{"formula": "gaseous Mo(CO)5(PMe3)", "case": "name: pentacarbonyl(trimethylphosphine)molybdenum", "xc": "ωB97M-V//ωB97X-D3(BJ)", "remark": "not checked against measurements", "vertical ionization energy [eV]": 7.50}
{"formula": "gaseous Mg(OMe)2", "case": "name: dimethoxomagnesium", "xc": "ωB97M-V//ωB97X-D3(BJ)", "remark": "not checked against measurements", "vertical ionization energy [eV]": 9.53, "adiabatic ionization energy [eV]": 9.19, "adiabatic electron affinity [eV]": 0.23, "anion vertical detachment energy [eV]": 1.04}
{"formula": "gaseous GaMe(OH)", "case": "name: hydroxo(methyl)gallium", "xc": "ωB97M-V//ωB97X-D3(BJ)", "remark": "not checked against measurements", "vertical ionization energy [eV]": 7.75, "adiabatic ionization energy [eV]": 6.69, "vertical electron affinity [eV]": 0.98, "adiabatic electron affinity [eV]": 1.36, "anion vertical detachment energy [eV]": 1.60}
{"formula": "gaseous YH(NHMe)2", "case": "name: hydridobis(methylamido)yttrium", "xc": "r2SCAN-D4//ωB97X-D3(BJ)", "remark": "not checked against measurements", "vertical ionization energy [eV]": 7.59, "adiabatic ionization energy [eV]": 7.32, "adiabatic electron affinity [eV]": 0.48, "anion vertical detachment energy [eV]": 0.73}
{"formula": "gaseous SeF4", "case": "name: selenium tetrafluoride", "xc": "r2SCAN-D4//ωB97X-D3(BJ)", "remark": "not checked against measurements", "vertical ionization energy [eV]": 12.71, "adiabatic ionization energy [eV]": 12.15, "vertical electron affinity [eV]": 0.49, "anion vertical detachment energy [eV]": 4.16}
{"formula": "gaseous AlCl2(NH3)", "case": "name: amminedichloroaluminium", "xc": "CCSD(T)//ωB97X-D3(BJ)", "remark": "not checked against measurements", "vertical ionization energy [eV]": 7.36, "adiabatic ionization energy [eV]": 6.11, "vertical electron affinity [eV]": 0.87, "adiabatic electron affinity (the anion is in loosely held pieces) [eV]": 1.41, "anion vertical detachment energy (the anion is in loosely held pieces) [eV]": 3.14}
{"formula": "gaseous HOCH2CH2OH", "case": "name: ethylene glycol", "xc": "r2SCAN-D4//ωB97X-D3(BJ)", "remark": "this method's mean absolute error is over its lab check's limit", "vertical ionization energy [eV]": 9.97}
{"formula": "gaseous Rh(O)H2", "case": "name: dihydridooxorhodium", "xc": "r2SCAN-D4//ωB97X-D3(BJ)", "remark": "not checked against measurements", "vertical ionization energy [eV]": 9.25, "adiabatic ionization energy (the cation is rearranged) [eV]": 8.89, "vertical electron affinity [eV]": 1.79, "adiabatic electron affinity [eV]": 1.96, "anion vertical detachment energy [eV]": 2.01}
{"formula": "gaseous Nb(NtBu)H2", "case": "name: (tert-butylimido)dihydridoniobium", "xc": "CCSD(T)//ωB97X-D3(BJ)", "remark": "not checked against measurements", "vertical ionization energy [eV]": 7.05, "vertical electron affinity [eV]": 0.49, "adiabatic electron affinity [eV]": 1.07, "anion vertical detachment energy [eV]": 1.45}
{"formula": "gaseous VO(OH)2", "case": "name: dihydroxooxovanadium", "xc": "PBE0-D3(BJ)//ωB97X-D3(BJ)", "remark": "not checked against measurements", "vertical ionization energy [eV]": 9.22, "adiabatic ionization energy [eV]": 8.86, "vertical electron affinity [eV]": 0.73, "adiabatic electron affinity [eV]": 1.27, "anion vertical detachment energy [eV]": 1.89}
{"formula": "gaseous SnH3(OH)", "case": "name: trihydrido(hydroxo)tin", "xc": "r2SCAN-D4//ωB97X-D3(BJ)", "remark": "not checked against measurements", "vertical ionization energy [eV]": 10.35, "adiabatic ionization energy [eV]": 10.12}
{"formula": "gaseous VO(OMe)2", "case": "name: dimethoxooxovanadium", "xc": "PBE0-D3(BJ)//ωB97X-D3(BJ)", "remark": "not checked against measurements", "vertical ionization energy [eV]": 8.42, "adiabatic ionization energy [eV]": 8.12, "vertical electron affinity [eV]": 0.60, "adiabatic electron affinity [eV]": 1.19, "anion vertical detachment energy [eV]": 1.76}
{"formula": "gaseous GaCl2(StBu)", "case": "name: (tert-butanethiolato)dichlorogallium", "xc": "PBE0-D3(BJ)//ωB97X-D3(BJ)", "remark": "not checked against measurements", "vertical ionization energy [eV]": 9.36, "adiabatic ionization energy [eV]": 8.91, "adiabatic electron affinity [eV]": 1.48, "anion vertical detachment energy [eV]": 2.65}
{"formula": "gaseous RuH2Cl2", "case": "name: dichlorodihydridoruthenium", "xc": "ωB97M-V//ωB97X-D3(BJ)", "remark": "not checked against measurements", "vertical ionization energy [eV]": 10.17, "adiabatic ionization energy (the cation is rearranged) [eV]": 9.00, "vertical electron affinity [eV]": 2.52, "adiabatic electron affinity [eV]": 2.82, "anion vertical detachment energy [eV]": 3.05}
{"formula": "gaseous tBu-amd", "case": "name: the neutral radical of the N,N'-di-tert-butylacetamidinato ligand", "xc": "r2SCAN-D4//ωB97X-D3(BJ)", "remark": "not checked against measurements", "vertical ionization energy [eV]": 8.11, "adiabatic ionization energy (the cation is rearranged) [eV]": 5.28, "vertical electron affinity [eV]": 1.72, "anion vertical detachment energy [eV]": 1.99}
{"formula": "gaseous InH2(NEtMe)", "case": "name: (ethylmethylamido)dihydridoindium", "xc": "ωB97M-V//ωB97X-D3(BJ)", "remark": "not checked against measurements", "vertical ionization energy [eV]": 7.79, "adiabatic ionization energy [eV]": 7.28, "adiabatic electron affinity [eV]": 0.45, "anion vertical detachment energy [eV]": 1.22}